Relaxed structures from a DFT study of Li on Al's site in InAlP2 (P-4m2)

They can include metastable forms and reference structures, such as a clean host or a free molecule. Learned potentials proposed many of the starting structures, and made any amorphous part.

A periodic cell (Al11In12LiP24, charge -1, net moment 1 μB), relaxed in HSE06:
48
Lattice="-4.0164 -8.0328 -5.6938 4.0164 -8.0328 5.6938 -8.0328 4.0164 5.6938" pbc="T T T"
Al -6.057 -6.032 -2.892
Al -1.993 -10.042 -2.797
P -2.021 -12.078 -1.564
P -6.026 -8.034 -1.554
P -6.059 -4.033 -1.561
P -2.015 -8.087 -1.528
P -2.015 -3.803 -1.418
In -0.019 -16.006 0.046
In -0.03 -12.098 0.012
In -3.987 -8.079 -0.02
In -0.03 -8.075 -0.038
In -8.02 -8.014 0.006
In -4.078 -4.031 0.009
In -8.029 -3.959 0.052
P -0.007 -10.06 1.536
P -4.02 -6.051 1.532
P 0.008 -6.046 1.516
P -3.98 -2.003 1.544
P -0.061 -14.033 1.577
P -4.041 -10.063 1.564
P -8.029 -6.017 1.559
P -7.973 -1.972 1.569
P 0.027 -1.989 1.563
Al -2.012 -10.054 2.841
Al -2 -6.022 2.817
Li -10.044 -2.075 2.823
Al -6.005 -2.003 2.81
Al -1.982 -2.008 2.846
Al -6.035 -10.049 2.877
Al -6.02 -6.036 2.856
P -2.01 -8.025 4.109
P 2.005 -8.021 4.147
P -6.02 -4.013 4.133
P -2.004 -4.022 4.133
P -6.012 0 4.146
P -6.04 -12.044 4.187
P -6.028 -8.037 4.166
In -3.99 -8.068 5.704
In -0.017 -8.032 5.681
In -4.018 -4.011 5.679
In 0.001 -4.03 5.695
In -7.995 0.012 5.713
P -4.025 -6.017 7.224
P -0.062 -6.034 7.243
P -4.013 -2.006 7.237
Al -6.036 -5.975 8.498
Al -6.03 -2.014 8.524
Al -2.044 -6.009 8.564

A periodic cell (Al11In12LiP24, net moment 2 μB), relaxed in HSE06 with forces of up to 0.10 eV/Å left:
48
Lattice="-4.0164 -8.0328 -5.6938 4.0164 -8.0328 5.6938 -8.0328 4.0164 5.6938" pbc="T T T"
Al -6.07 -6.028 -2.89
Li -1.991 -6.013 -2.798
P -6.041 -8.039 -1.579
P -6.067 -4.026 -1.577
P -2.005 -12.076 -1.546
P -2.029 -8.236 -1.464
P -2.026 -3.78 -1.443
In -0.009 -16.004 0.031
In 0.002 -12.11 0.021
In -8.023 -8.027 -0.004
In -4.075 -8.044 0.008
In -8.029 -3.954 0.043
In -4.102 -4.023 0.001
P -0.019 -10.054 1.52
P -8.005 -6.02 1.537
P -4.022 -6.029 1.541
P -0.001 -6.029 1.523
P -3.97 -1.997 1.529
P 0.015 -1.997 1.529
P -0.04 -14.056 1.626
P -4.033 -10.059 1.553
P -7.986 -1.993 1.609
Al -2.017 -10.042 2.839
Al -10.02 -6.102 2.791
Al -2.006 -6.03 2.832
Al -5.988 -2.002 2.8
Al -1.981 -2.019 2.831
Al -6.035 -10.044 2.868
Al -6.019 -6.043 2.866
P -2.016 -8.034 4.12
P 2.009 -8.005 4.144
P -5.992 -4.009 4.119
P -1.997 -4.02 4.121
P -6 -0.002 4.125
P -6.03 -12.036 4.176
P -6.015 -8.047 4.17
In -3.993 -8.074 5.726
In -0.013 -8.023 5.675
In -7.988 -4.017 5.665
In -3.997 -4.013 5.683
In -0.003 -4.029 5.689
In -7.98 0.001 5.683
P -4.016 -6.015 7.226
P -0.058 -6.028 7.237
P -4.012 -2.004 7.236
Al -6.031 -5.936 8.472
Al -6.023 -2.008 8.513
Al -2.035 -6.004 8.561

A periodic cell (Al11In12LiP24, charge +2), relaxed in DD-RSH-CAM with forces of up to 0.10 eV/Å left:
48
Lattice="-4.0164 -8.0328 -5.6938 4.0164 -8.0328 5.6938 -8.0328 4.0164 5.6938" pbc="T T T"
Al -2.065 -9.969 -2.908
Al -6.537 -6.003 -2.709
P -2.086 -12.024 -1.66
P -6.092 -8.011 -1.626
P -1.966 -7.891 -1.584
P -1.968 -4.162 -1.587
P -6.137 -3.999 -1.575
In -4.075 -7.955 -0.061
In -4.08 -4.119 -0.068
In -0.157 -15.552 -0.02
In -0.163 -12.552 -0.015
In -8.207 -4.013 -0.016
In -0.016 -8.308 0.135
In -0.011 -3.764 0.122
P -4.081 -10.018 1.425
P -0.085 -6.034 1.427
P -4.02 -2.03 1.405
P -0.093 -10.398 1.53
P -8.112 -6.018 1.507
P -0.057 -1.658 1.505
P -4.129 -6.033 1.56
P -8.088 -1.995 1.609
Al -2.118 -10.06 2.765
Al 1.937 -10.122 2.775
Al -6.064 -10.027 2.774
Al -2.08 -6.037 2.777
Al 1.896 -6.033 2.765
P -10.029 -2.011 2.772
Al -5.943 -2.023 2.765
Al -2.063 -1.989 2.768
Al -6.147 -6.046 2.852
P 1.93 -8.075 4.036
P -2.091 -4.009 4.038
P -6.168 -12.009 4.103
P -6.18 -8.073 4.124
P -2.124 -8.061 4.068
P -6.13 -4.006 4.121
P -6.113 -0.015 4.104
Li -8.024 -2.039 4.409
In -4.15 -8.024 5.623
In -0.079 -8.039 5.566
In -4.073 -3.992 5.634
In -0.073 -3.986 5.573
In -4.096 -0.017 5.678
P -0.215 -6.016 7.123
P -4.125 -6.025 7.168
P -4.086 -2.015 7.213
Al -2.174 -6.006 8.514

A periodic cell (Al11In12LiP24, charge +1, net moment 1 μB), relaxed in DD-RSH-CAM with forces of up to 0.15 eV/Å left:
48
Lattice="-4.0164 -8.0328 -5.6938 4.0164 -8.0328 5.6938 -8.0328 4.0164 5.6938" pbc="T T T"
Al -2.061 -10.004 -2.886
Al -6.366 -5.997 -2.85
P -2.087 -12.049 -1.643
P -6.096 -7.995 -1.631
P -1.971 -7.975 -1.595
P -1.995 -4.072 -1.582
P -6.117 -4.015 -1.61
In -4.067 -7.981 -0.08
In -4.076 -4.07 -0.075
In -0.157 -15.559 0.002
In -0.183 -12.564 0.026
In -8.169 -4.032 -0.048
In -0.046 -8.318 0.122
In -0.059 -3.73 0.106
P -4.095 -10.026 1.441
P -0.088 -6.021 1.411
P -4.032 -2.007 1.431
P -0.082 -10.388 1.542
P -8.11 -6.024 1.509
P -4.133 -6.028 1.53
P -0.05 -1.657 1.529
P -8.072 -2.037 1.576
Al -2.113 -10.059 2.767
Al 1.931 -10.092 2.816
Al -6.079 -10.028 2.787
Al -6.141 -6.053 2.849
Al -2.086 -6.032 2.757
Al 1.891 -6.027 2.768
P -9.978 -2.042 2.795
Al -5.964 -2.024 2.764
Al -2.062 -1.973 2.781
P -2.102 -4.007 4.036
P -6.17 -12.012 4.114
P -6.194 -8.076 4.145
P -2.129 -8.05 4.061
P 1.93 -8.044 4.053
P -6.139 -4.011 4.125
P -6.135 -0.019 4.112
Li -8.065 -2.021 4.409
In -4.148 -8.046 5.637
In -0.089 -8.023 5.571
In -4.083 -4.003 5.643
In -0.085 -3.997 5.579
In -4.099 -0.009 5.66
P -0.206 -6.012 7.14
P -4.128 -6.033 7.183
P -4.092 -2.009 7.208
Al -2.165 -6.01 8.522

A periodic cell (Al11In12LiP24, charge -1, net moment 1 μB), relaxed in DD-RSH-CAM with forces of up to 0.10 eV/Å left:
48
Lattice="-4.0164 -8.0328 -5.6938 4.0164 -8.0328 5.6938 -8.0328 4.0164 5.6938" pbc="T T T"
Al -6.047 -6.022 -2.904
P -6.04 -8.021 -1.567
P -6.021 -4.031 -1.584
P -2.028 -3.98 -1.574
P -1.994 -12.053 -1.549
P -2.006 -8.223 -1.449
In -0.039 -16.016 0.011
In 0.007 -12.108 0.04
In -4.064 -8.009 0.016
In -7.993 -3.969 0.001
In -3.984 -3.964 -0.032
In -0.06 -3.967 -0.043
P -8.012 -6.02 1.533
P -4.023 -5.992 1.545
P -0.003 -5.989 1.528
P 0.017 -1.991 1.541
P -0.037 -14.088 1.597
P 0 -10.054 1.555
P -4.033 -10.042 1.561
P -7.981 -2.045 1.59
P -3.975 -1.987 1.566
Al -2.009 -10.045 2.846
Al -10.027 -6.072 2.792
Al -2.006 -6.031 2.832
Li -10.024 -1.99 2.828
Al -5.997 -1.99 2.802
Al -1.974 -2.001 2.844
Al -6.037 -10.046 2.873
Al 1.999 -10.035 2.896
Al -6.021 -6.032 2.86
P -2.02 -8.031 4.127
P 1.991 -7.995 4.115
P -6.001 -4.004 4.126
P -2.003 -4.019 4.127
P -6.04 0.004 4.136
P -6.032 -12.046 4.164
P -6.015 -8.038 4.164
In -4 -8.09 5.748
In -0.004 -8.027 5.686
In -7.98 -4.003 5.703
In -4.007 -4.03 5.7
In 0.002 -4.015 5.689
In -4.03 0.002 5.68
P -0.053 -6.015 7.243
P -4.016 -2.003 7.243
P -4.041 -6.03 7.255
Al -6.034 -1.998 8.522
Al -2.041 -6.013 8.555

A periodic cell (Al11In12LiP24, charge -2), relaxed in DD-RSH-CAM:
48
Lattice="-4.0164 -8.0328 -5.6938 4.0164 -8.0328 5.6938 -8.0328 4.0164 5.6938" pbc="T T T"
Al -6.042 -6.03 -2.912
Al -1.996 -10.044 -2.794
Li -2.008 -6.032 -2.838
P -2.014 -12.077 -1.57
P -2.002 -8.078 -1.568
P -6.016 -8.019 -1.553
P -6.021 -4.042 -1.578
P -2.011 -3.976 -1.574
In -0.039 -16.017 0.039
In -0.029 -12.095 0.033
In -4.01 -12.047 0.004
In -3.961 -8.056 -0.026
In -0.044 -8.075 -0.027
In -8.026 -8.018 -0.001
In -7.991 -3.965 0.03
In -3.975 -3.983 -0.039
In -0.055 -3.971 -0.028
P -4.017 -6.018 1.526
P -0.003 -6.021 1.502
P -0.047 -14.055 1.57
P 0.009 -10.055 1.564
P -4.038 -10.044 1.578
P -8.026 -6.016 1.56
P -7.979 -2.006 1.575
P -3.974 -2 1.568
P 0.037 -1.994 1.565
Al -2.003 -10.055 2.846
Al -6.012 -6.029 2.85
Al -2 -6.019 2.808
Al 1.986 -6.025 2.823
Al -6.005 -1.997 2.803
Al -1.967 -1.991 2.845
Al -6.034 -10.05 2.886
Al 1.991 -10.039 2.902
P -2.008 -8.018 4.11
P 1.997 -8.003 4.122
P -6.025 -4.009 4.133
P -2.004 -4.016 4.129
P -6.03 0 4.149
P -6.033 -12.053 4.185
P -6.023 -8.031 4.166
In -3.986 -8.081 5.726
In -0.004 -8.035 5.688
In -4.02 -4.027 5.691
P -0.067 -6.024 7.249
P -4.013 -2.008 7.246
P -4.044 -6.027 7.251
Al -2.051 -6.017 8.564

A periodic cell (Al11In12LiP24, charge -1, net moment 1 μB), relaxed in DD-RSH-CAM with forces of up to 0.12 eV/Å left:
48
Lattice="-4.0164 -8.0328 -5.6938 4.0164 -8.0328 5.6938 -8.0328 4.0164 5.6938" pbc="T T T"
Al -6.058 -6.033 -2.892
Al -1.994 -10.043 -2.797
P -2.02 -12.078 -1.569
P -6.024 -8.035 -1.559
P -6.058 -4.034 -1.566
P -2.014 -8.088 -1.534
P -2.013 -3.804 -1.423
In -0.018 -16.006 0.046
In -0.029 -12.098 0.012
In -3.986 -8.079 -0.02
In -0.029 -8.074 -0.038
In -8.019 -8.014 0.006
In -4.077 -4.03 0.009
In -8.028 -3.959 0.052
P -0.008 -10.059 1.541
P -4.021 -6.05 1.538
P 0.007 -6.045 1.522
P -3.982 -2.002 1.549
P -0.062 -14.032 1.582
P -4.042 -10.063 1.57
P -8.03 -6.016 1.565
P -7.974 -1.971 1.574
P 0.026 -1.988 1.569
Al -2.013 -10.055 2.84
Al -2.001 -6.023 2.817
Li -10.045 -2.076 2.823
Al -6.006 -2.004 2.81
Al -1.983 -2.009 2.846
Al -6.036 -10.05 2.876
Al -6.021 -6.037 2.856
P -2.009 -8.026 4.104
P 2.006 -8.022 4.142
P -6.019 -4.013 4.128
P -2.003 -4.023 4.127
P -6.011 -0.001 4.141
P -6.039 -12.044 4.182
P -6.027 -8.038 4.161
In -3.989 -8.068 5.704
In -0.016 -8.031 5.681
In -4.017 -4.011 5.679
In 0.002 -4.029 5.695
In -7.994 0.013 5.713
P -4.026 -6.016 7.229
P -0.063 -6.033 7.249
P -4.014 -2.006 7.242
Al -6.037 -5.975 8.497
Al -6.031 -2.015 8.524
Al -2.046 -6.009 8.564

A periodic cell (Al11In12LiP24, net moment 2 μB), relaxed in DD-RSH-CAM with forces of up to 0.11 eV/Å left:
48
Lattice="-4.0164 -8.0328 -5.6938 4.0164 -8.0328 5.6938 -8.0328 4.0164 5.6938" pbc="T T T"
Al -6.075 -6.027 -2.886
Li -1.992 -6.015 -2.805
P -2.006 -12.078 -1.551
P -6.042 -8.038 -1.583
P -6.068 -4.026 -1.581
P -2.03 -8.218 -1.486
P -2.028 -3.802 -1.47
In -0.01 -16.005 0.031
In 0.002 -12.108 0.02
In -8.025 -8.026 -0.002
In -4.067 -8.044 0.001
In -8.028 -3.955 0.047
In -4.091 -4.023 -0.005
P -0.018 -10.054 1.529
P -8.004 -6.021 1.546
P -4.021 -6.03 1.543
P 0 -6.029 1.528
P -3.967 -1.999 1.534
P 0.017 -1.998 1.538
P -0.042 -14.055 1.637
P -4.033 -10.057 1.559
P -7.984 -1.993 1.622
Al -2.017 -10.042 2.84
Al -10.019 -6.098 2.798
Al -2.006 -6.029 2.831
Al -5.981 -2.001 2.803
Al -1.98 -2.018 2.833
Al -6.033 -10.043 2.87
Al -6.016 -6.041 2.866
P -2.018 -8.033 4.115
P 2.008 -8.005 4.138
P -5.993 -4.008 4.115
P -1.997 -4.021 4.115
P -6.003 -0.001 4.123
P -6.029 -12.035 4.174
P -6.014 -8.045 4.166
In -3.994 -8.073 5.729
In -0.014 -8.024 5.675
In -7.997 -4.019 5.659
In -3.998 -4.013 5.684
In -0.004 -4.027 5.69
In -7.993 0.002 5.676
P -4.016 -6.014 7.234
P -0.06 -6.028 7.242
P -4.01 -2.005 7.243
Al -6.031 -5.943 8.478
Al -6.022 -2.009 8.512
Al -2.036 -6.004 8.564
